- NaBaP3O9 [P2_12_12_1]: HSE06 calculated band-gap energy 7.46 eV